At the RPBE level, Ge diffusion within the Σ5 symmetric tilt grain boundary with (310) boundary plane and [001] tilt axis in fcc Rh (remark: the same calculation in r2SCAN missed its lab check) shows a migration barrier of the pair of substitutional Ge and a vacancy on Rh sites (along [001]) of 0.90 eV and a migration barrier of the pair of substitutional Ge and a vacancy on Rh sites (along [1-30]) of 0.94 eV.